DFT results

formula; symmetry; case; theory; remark; result
V_O–H complex near the a-HfO2/a-In3GaZn2O8 interface; -; z = 5.1 Å into amorphous HfO2, with z = 0 at interface 1; DFT-r2SCAN; "one site in one model; the defect moves or rebonds away from this site; a lower structure may be missing; the passivant doesn't stay bonded at the defect; not checked against measurements"; "binding energy (positive if bound) relative to a free H atom (Fermi level at the VBM of amorphous In3GaZn2O8) 3.91 eV; binding energy (positive if bound) relative to a free H atom (Fermi level at mid-gap of amorphous In3GaZn2O8) 3.32 eV; binding energy (positive if bound) relative to a free H atom (Fermi level at the CBM of amorphous In3GaZn2O8) 2.73 eV"
wurtzite GaN; P63mc; germanium at the nitrogen position, global-minimum configuration found for each charge state; DD-r²SCAN; not checked against measurements; "lowest principal value of the elastic dipole (positive if it expands the crystal) (charge -1, Fermi level at the valence band top) 23.7 eV; middle principal value of the elastic dipole (positive if it expands the crystal) (charge -1, Fermi level at the valence band top) 23.7 eV; highest principal value of the elastic dipole (positive if it expands the crystal) (charge -1, Fermi level at the valence band top) 27.7 eV"